First-principles data

[r²SCAN] Pt7Ge2Sb (I4/mmm, #139), recoil-free γ-ray resonance absorption by antimony-121: isomer shift against InSb (Sb) = 0.00 mm/s, quadrupole coupling (Sb) = -2.31 mm/s, field gradient Vzz (Sb) = 5.27 ×10²¹ V/m², field gradient's asymmetry (Sb) = 0.00
[r2SCAN+rVV10] Y2AlSb (yttrium aluminum antimonide) (Amm2, #38), recoil-free γ-ray resonance absorption by antimony-121: isomer shift against InSb (Sb) = 1.77 mm/s, quadrupole coupling (Sb) = 3.35 mm/s, field gradient Vzz (Sb) = -7.64 ×10²¹ V/m², field gradient's asymmetry (Sb) = 0.32
[r²SCAN] Zr3Ni3Sb4 (I-43d), 121Sb Mössbauer spectrum: isomer shift against InSb (Sb) = 1.78 mm/s, quadrupole coupling (Sb) = 4.34 mm/s, field gradient Vzz (Sb) = -9.89 ×10²¹ V/m², field gradient's asymmetry (Sb) = 0.00
[r²SCAN] TaSb2 (tantalum antimonide) (I4/mcm, #140), recoil-free γ-ray resonance absorption by antimony-121: isomer shift against InSb (Sb) = 0.19 mm/s, quadrupole coupling (Sb) = -4.96 mm/s, field gradient Vzz (Sb) = 11.3 ×10²¹ V/m², field gradient's asymmetry (Sb) = 0.90
[r²SCAN] CaCu6Sb2 (calcium copper antimonide) (P4/mmm, #123), recoil-free γ-ray resonance absorption by antimony-121: isomer shift against InSb (Sb) = 0.34 mm/s, quadrupole coupling (Sb) = -8.24 mm/s, field gradient Vzz (Sb) = 18.8 ×10²¹ V/m², field gradient's asymmetry (Sb) = 0.00
[r2SCAN+rVV10] La4CSb2 (I4/mmm, #139), recoil-free γ-ray resonance absorption by antimony-121: isomer shift against InSb (Sb) = 1.36 mm/s, quadrupole coupling (Sb) = 3.87 mm/s, field gradient Vzz (Sb) = -8.82 ×10²¹ V/m², field gradient's asymmetry (Sb) = 0.00
[r²SCAN] LiGeSbSe3 (P3m1, #156), recoil-free γ-ray resonance absorption by antimony-121: isomer shift against InSb (Sb) = -8.02 mm/s, quadrupole coupling (Sb) = -0.77 mm/s, field gradient Vzz (Sb) = 1.75 ×10²¹ V/m², field gradient's asymmetry (Sb) = 0.00
[r²SCAN] Sc4SbAsTe2 (P2/m, #10), recoil-free γ-ray resonance absorption by antimony-121: isomer shift against InSb (Sb) = 1.55 mm/s, quadrupole coupling (Sb) = -0.14 mm/s, field gradient Vzz (Sb) = 0.31 ×10²¹ V/m², field gradient's asymmetry (Sb) = 0.71
[r2SCAN+rVV10] Ca2GaSbP (P21/m), 121Sb Mössbauer spectrum: isomer shift against InSb (Sb) = 0.51 mm/s, quadrupole coupling (Sb) = 6.40 mm/s, field gradient Vzz (Sb) = -14.6 ×10²¹ V/m², field gradient's asymmetry (Sb) = 0.39
[r²SCAN] Pd5Ag2Sb (I4/mmm), 121Sb Mössbauer spectrum: isomer shift against InSb (Sb) = 1.13 mm/s, quadrupole coupling (Sb) = 2.01 mm/s, field gradient Vzz (Sb) = -4.59 ×10²¹ V/m², field gradient's asymmetry (Sb) = 0.00
[r2SCAN+rVV10] Sr2ZnSbAs (Cmc21), 121Sb Mössbauer spectrum: isomer shift against InSb (Sb) = 1.24 mm/s, quadrupole coupling (Sb) = 4.35 mm/s, field gradient Vzz (Sb) = -9.91 ×10²¹ V/m², field gradient's asymmetry (Sb) = 0.71
[r²SCAN] CoZnSb (cobalt zinc antimonide) (F-43m, #216), recoil-free γ-ray resonance absorption by antimony-121: isomer shift against InSb (Sb) = 1.77 mm/s, quadrupole coupling (Sb) = 0.00 mm/s